* C on O's site with added F near the interface of amorphous Al2O3 on amorphous InGaZnO4, 6.3 Å into the amorphous InGaZnO4 from interface 2: DFT-HSE06 (remark: one site in one model; includes a wider rearrangement of the stack; an unsure charge correction; not checked against measurements) energy change on passivation, atoms exchanged with F2 molecules, Fermi level at midgap of amorphous InGaZnO4 (negative if exothermic) -4.48 eV, reaction energy of passivation by HF with release of 1/2 H2, Fermi level at midgap of amorphous InGaZnO4 (negative = exothermic) -1.58 eV
* bare Pt(111), one impact of a neutral 4 eV Xe atom, incident at 45° from the normal, on a line that passes 1.37 Å from Pt at the top and 0.74 Å from Pt at the top, slab at 0 K: r2SCAN molecular dynamics (remark: not checked against measurements; one trajectory, not a mean) kinetic energy of the reflected xenon atom 2.49 eV, ratio of outgoing to incoming kinetic energy for scattered xenon 62.2 %, final polar angle of the scattered Xe atom relative to the surface normal 58 degrees, scattering angle θ of reflected xenon (from the direction of incidence) 78 degrees
* bare amorphous HfO2, etch step *OH + *OH → *O + H2O(g) (H2O forming from OH and a neighbouring OH; once the site has reacted with 2 HF), 1.19 nm² cell: rev-vdW-DF2//r2SCAN+rVV10 (remark: not checked against measurements; one patch of a glass that a learned potential made; other bonds change too; the initial surface may have a lower form) energy change of the step to separated products, at the best site found 0.95 eV
* IGZO [P2/m], Sn–vacancy complex (Sn_In–V_In), Ga and Zn ordered in rows, charge -1, spin 1/2, on the In site with 6 O at a mean 2.19 Å and the In site with 6 O at a mean 2.19 Å, about C1 symmetry, nucleus: In with 6 O at 2.14 to 2.22 Å, 5.07 Å from the atom with the most spin: r2SCAN on HSE06 geometries (remark: the sign means little, as η is near 1) e²Qq/h of ¹¹⁵In 149 MHz
* 4H-silicon carbide, interstitial Mo, net spin moment: 1 μB for charge +1, 0 μB for charge 0: DD-r2SCAN offset ΔQ of the potential energy curve minima for charge states +1 and 0 1.13 amu^½ Å, largest shift in atomic position between the relaxed +1 and 0 charge states 0.08 Å
* electron-attachment-induced dissociation of gaseous SnCl4·THF into SnCl3·THF and a free Cl⁻ ion, thf: tetrahydrofuran: PBE0-D3(BJ)//ωB97X-D3(BJ) (remark: not checked against measurements) minimum energy thermochemically required for the reaction at 0 K -0.15 eV
* Si(100)-(2×1), with one F on each dimer atom, etch step (*Si)2(*SiF)CF + F2(g) → (*Si)2CF2 + *SiF2 (F2 breaking the C-Si dimer bond; C in place of the reacting Si atom), 1.18 nm² cell: r2SCAN+rVV10 (remark: its k-points omit Γ, so the gap may be too wide) vacuum-aligned HOMO level of the starting slab -6.77 eV, position of the slab's lowest empty level prior to reaction, with the vacuum level set to zero -5.40 eV, E_HOMO of the reacted slab (E_vac = 0, any gas product removed) -6.80 eV, E_LUMO of the reacted slab (E_vac = 0, any gas product removed) -5.36 eV
* amorphous In-Ga-Zn-O (In:Ga:Zn = 3:1:1), In atom (bonded to 5 O and 1 H; to 6 O without the defect; 2.03 Å from the defect) at interstitial H (charge -1; as H on metal; nearest metals In at 2.0 Å, In at 2.0 Å, In at 2.8 Å, In at 2.9 Å and In at 3.0 Å): LAK on r2SCAN geometries (remark: such values missed their lab check, which had only other elements; a learned potential made the glass; usually not the lowest form at this charge; includes a lasting rearrangement of the glass) ¹¹⁵In quadrupolar coupling constant C_Q -166 MHz
* non-crystalline Ga2O3, H atom (neighbours Ga at 1.77 Å (which has 4 O), Ga at 1.94 Å (4 O); nearest O at 1.54 and 2.28 Å) at interstitial H (charge 0; as H on metal; nearest metals Ga at 1.8 Å, Ga at 1.9 Å, Ga at 2.4 Å, Ga at 2.9 Å and Ga at 3.0 Å): LAK on r2SCAN geometries (remark: a learned potential made the glass; the structure isn't a minimum in HSE06; this form is never the stable one in HSE06) A_iso(¹H) 859 MHz, principal hyperfine parameter A_ii of ¹H (smallest in magnitude) 850 MHz, second-strongest principal hyperfine coupling to the hydrogen-1 nucleus 856 MHz, principal ¹H hyperfine coupling constant of greatest magnitude 871 MHz
* zinc-blende GeSi, Ta-for-Ge substitution, ordered model, q = -1, spin moment 2 μ_B, without phonon-carrier scattering, n_def = 1×10²⁰ cm⁻³: r2SCAN + T-matrix and Boltzmann transport (remark: this method missed its lab check on dopants that give free carriers; leaves out scattering by the defect's spin or reorientation; the real, disordered material conducts heat much less well) LTC at room temperature with the defect modelled solely by its mass difference ΔM 49.6 W m⁻¹ K⁻¹, LTC at room temperature with the defect modelled solely by changes in interatomic force constants 54.4 W m⁻¹ K⁻¹
* lanthanum- and titanium-doped Pca2_1 Hf0.5Zr0.5O2 with the two dopants on 12.5% and 6.25% of the cation sites respectively and 3.12% of the O sites vacant for charge compensation, cell and ions relaxed to zero stress, single Hf13Zr13La4Ti2O62 SQS cell: r2SCAN+rVV10 effective coordination number of titanium 4.9, average bond distance of Ti to its bonded neighbors 1.930 Å, effective coordination number of oxygen 3.1, average bond distance of O to its bonded neighbors 2.125 Å
* gas-phase ion-pair formation e⁻ + GaH(OEt) → Ga(OEt)⁺ + H⁻ + e⁻: PBE0-D3(BJ)//ωB97X-D3(BJ) (remark: not checked against measurements) minimum energy thermochemically required for the reaction at 0 K 9.17 eV
* Sb_Si defect in the topmost plane of the Si-terminated (10-12) surface of TaSi2: RPBE on rescaled rev-vdW-DF2 geometries (remark: the same calculation in rev-vdW-DF2 missed its lab check on pure metals) ΔE_sub (Sb from SbH3(g) − 3/2 H2(g), Si to Si(s)) -1.49 eV, solute segregation energy (zero at the corresponding site 4.2 Å deep, negative where this site is more stable) -2.24 eV
* Sr-doped tetragonal (P42/nmc) ZrO2 with Sr on 3.12% of cation sites and compensating vacancies on 1.56% of O sites, epitaxially strained to the (111) plane of the polar phase at -3% biaxial strain, in its own lowest-energy orientation, single Zr31SrO63 SQS: DFT-PBEsol (remark: the same calculation in r2SCAN+rVV10 missed its lab check; the tetragonal cell is distorted, and is tetragonal only on average; linear only in small fields) ε_r^S (static, mean) 36.0, clamped out-of-plane static dielectric constant, with the fourfold axis tilted about 55° from the normal 45.5, lowest eigenvalue of the clamped static dielectric tensor 19.3, intermediate principal static κ at fixed strain 31.8, largest principal static dielectric constant at fixed strain 56.9
* magnesium oxide [Fm-3m], Al-for-Mg substitution, lowest-energy configuration for each charge state: DD-r2SCAN (remark: not checked against measurements) principal value of the isotropic elastic dipole tensor, P, for q = +1 and E_F = E_VBM (positive = expansive) -3.8 eV
* isolated Ti⁰–Br⁰ atom pair, lowest state found, E(AB) − E(A) − E(B): scalar-relativistic ωB97M-V (remark: not checked against measurements) interatomic potential energy U(r) at r = 2 Å -2.275 eV, interatomic potential energy U(r) at r = 2.2 Å -3.362 eV
* zincite (zinc oxide), Mn-for-Zn substitution, charge +2, spin 3/2, about Cs symmetry, nucleus: Zn with 4 O at 1.93 to 2.15 Å, 3.27 Å from the atom with the most spin: DD-PBE0 on HSE06 geometries (remark: the isotropic part lacks core polarization) isotropic hyperfine coupling constant of ⁶⁷Zn 1.60 MHz, Zn-67 anisotropic HFCC A_dip (A∥ = A_iso + 2A_dip) 0.19 MHz
* glassy SiO2, reaction Si-O + CH3OH → Si-OCH3 + H-O of one molecule with one Si-O bond, site selected for a low-lying product state, Si–O distance 1.62 Å, first shell of 4 O for the attacked Si and 2 Si for the leaving O, Si–O–Si = 143°: r2SCAN on r2SCAN+rVV10 geometries (remark: the same calculation in r2SCAN+rVV10 missed its lab check on reaction energies; a learned potential made the glass) product-state energy with the free molecule plus empty glass as the zero of energy (negative = more stable) -0.68 eV
* abstraction reaction AlH(CH3)2 + H → AlH(CH2)(CH3) + H2 in the gas phase: transition-state theory with Eckart tunneling on PBE0-D3(BJ)//ωB97X-D3(BJ) log₁₀ of the second-order rate constant (cm³ molecule⁻¹ s⁻¹) in the infinite-pressure limit at 100 °C -12.8, log₁₀ of the second-order rate constant (cm³ molecule⁻¹ s⁻¹) in the infinite-pressure limit at 200 °C -12.4, log₁₀ of the second-order rate constant (cm³ molecule⁻¹ s⁻¹) in the infinite-pressure limit at 300 °C -12.0, log₁₀ of the second-order rate constant (cm³ molecule⁻¹ s⁻¹) in the infinite-pressure limit at 400 °C -11.7
* gas-phase DEA channel NbO(NH2)2 + e⁻ → NbO(NH2) + NH2⁻: r2SCAN-D4//ωB97X-D3(BJ) (remark: not checked against measurements) minimum energy thermochemically required for the reaction at 0 K 3.87 eV
* wurtzite Al0.67Sc0.33N with Ga on 16.7% of the cation sites, (0001) film at +3% biaxial strain, one quasi-random Al24Sc16Ga8N48 cell, uniform polarization reversal through the layered hexagonal structure: DFT-r2SCAN half the switched polarization along c 92.7 μC/cm2
* polar orthorhombic (Pca21) ZrO2 with Mg on 3.12% of the cation sites and compensating vacancies on 1.56% of the O sites, (111) film at +2% biaxial strain, one quasi-random Zr31MgO63 cell, uniform polarization reversal with oxygen crossing the cation planes, through Pbcm: DFT (LDA) (remark: the same calculation in r2SCAN+rVV10 missed its lab check; real films switch at far lower fields) ideal coercive field from the steepest point of the switching energy profile, forward 16.7 MV/cm, intrinsic coercive field from the maximum slope of the switching path, backward 15.1 MV/cm
* near-surface H diffusion into the Si-terminated (112) slab of tetragonal WSi2, 1.2 H/nm², most stable site at depth ≤ 2.15 Å → most stable site at 2.15–4.3 Å depth: r2SCAN+rVV10 on rescaled rev-vdW-DF2 geometries (remark: not checked against measurements) overall activation energy (no ZPE) 0.40 eV
* stack of two antiparallel PtSe2 monolayers slipping from the AbC AcB to the AbC BaC stacking sequence, biaxial strain ε = +2%, site order: bottom to top, uppercase = anion: DFT (LDA) (remark: the same calculation in r2SCAN+rVV10 missed its lab check) domain wall (DW) width (shear type, Frenkel-Kontorova estimate) 2.55 nm
* the Σ3 (110) twist grain boundary in diamond-cubic Ge: DFT-r2SCAN maximum interstitial hole radius (hole center to nearest nucleus) 2.79 Å
* LaF3(0001) slab, ligand transfer F* + SiCl(CH3)3 → Cl* + SiF(CH3)3, which hands Cl to a top La atom (originally bonded to 9 F), 1.33 nm² slab cell: RPBE//r2SCAN+rVV10 (remark: not checked against measurements; includes a rearrangement after desorption) E_des(product) -1.31 eV
* amorphous Al2O3 surface bearing 7.2 OH groups per nm², H2 adsorbed on a full inhibitor layer of benzenethiol (bound by PhSH + OH* → C6H5S* + H2O; 2.7 per nm²), in-plane cell area 1.11 nm², pressure of the gas 10 Pa: transition-state theory on rev-vdW-DF2//r2SCAN+rVV10 (remark: r2SCAN+rVV10 missed its lab check on layers' densities and losses; includes a surface proton's move; one patch of a glass that a learned potential made; the reference surface relaxed to a lower form; the slab has a lower form) log10(θ) at adsorption-desorption equilibrium for the intact molecule, 250 °C, reactions ignored -8.7
* ligand-transfer intermediate in the gas-phase reaction MoF6 + AlI3 → MoF5I + AlFI2, total spin 0, having both the existing and the new bonds: ωB97M-V//ωB97X-D3(BJ) (remark: not checked against measurements) enthalpy change from the free reactants at 298 K -36.3 kJ mol⁻¹
* surface reaction H2(ads) → 2 H(ads) on Si-terminated PtSi(011) (lattice constants b < a < c): rev-vdW-DF2 (remark: this method missed its lab check) activation energy from the adsorbed reactant 0.43 eV, apparent activation barrier, referenced to the gas-phase reactant 0.37 eV
* HCOOH adsorbed on Rh(211): r2SCAN+rVV10//rev-vdW-DF2 (remark: the same calculation in rev-vdW-DF2 missed its lab check on binding energies; the slab's lower magnetic state isn't used) ΔG_ads (harmonic approximation, 200 °C, 10 Pa) -0.01 eV, ΔG_ads (harmonic approximation, 300 °C, 10 Pa) 0.23 eV, ΔG_ads (harmonic approximation, 400 °C, 10 Pa) 0.46 eV
* isolated Li⁰–Cu⁰ atom pair, lowest-energy spin-unrestricted solution found: scalar-relativistic r2SCAN number of excess majority-spin electrons at a distance of 0.07 Å 2, number of excess majority-spin electrons at a distance of 0.1 Å 2, number of excess majority-spin electrons at a distance of 0.125 Å 2, number of excess majority-spin electrons at a distance of 0.15 Å 2, number of excess majority-spin electrons at a distance of 0.2 Å 2, number of excess majority-spin electrons at a distance of 0.25 Å 2
* LiSr2Ge3 [Fddd], r2SCAN structure, axes a < b < c: LAK (remark: its Fermi surface is small, so slight doping could change this greatly) ballistic conductance per unit area across the (111) plane 0.0420 ×10¹⁵ S/m²